With WC, we obtain for Hf4Ti4C5 (C2/m) (remark: doubtful: it includes the strain energy of another functional's geometry) an energy of mixing from Hf8C5 and Ti8C5 in the R-3m structure of 34.70 meV/atom.